{"compound": "alpha-cristobalite SiO2 (101) surface bearing 4.9 F per square nanometre", "system": "ligand transfer F* + Si(CH3)4 → CH3* + SiF(CH3)3, which hands CH3 to a top Si atom (originally bonded to 3 O and 1 F), 1.63 nm^2 surface supercell", "method": "r²SCAN+rVV10", "zero-point energy correction to the activation barrier, relative to the adsorbed state [eV]": -0.02, "zero-point vibrational energy correction to the TS energy, with separated reactants as the zero of energy [eV]": -0.02, "zero-point energy contribution to the adsorption energy prior to reaction [eV]": 0, "ΔE_ZPE for the reaction, from isolated reactants to isolated products [eV]": 0.00}
{"compound": "otherwise H-passivated Si(001)-2×1 surface", "system": "reaction SiCl2(g) → SiCl2* (addition to dangling bonds; the Si atom bridges the two sites) at the two atoms of one dimer (bare Si and bare Si), periodic surface cell, 2.36 nm²", "method": "r²SCAN+rVV10", "ΔZPE‡ (transition state minus adsorbed state) [eV]": -0.01, "ZPE correction to the apparent activation barrier, measured from the separated reactants [eV]": 0.03, "zero-point energy correction to the reaction energy from the separated reactants to the product [eV]": 0.07}
{"compound": "otherwise hydrogen-terminated Si(001)-2×1 surface", "system": "reaction SnH3* + H* → SnH2* + H2(g) (elimination from an adsorbed fragment; the group's H leaves with the other site's H) at the two atoms of one dimer (Ge-SnH3 and Ge-H), slab area 2.36 nm² per cell", "method": "r²SCAN+rVV10", "zero-point correction to the activation barrier [eV]": -0.07}